formula & method & lowest G₀W₀-BSE excitation energy at Q = 0 [eV] & calculated exciton binding energy included in the optical gap [eV] \\
\hline
beta-gallia & G0W0 with the Bethe-Salpeter equation (from r²SCAN) & 4.70 & 0.24 \\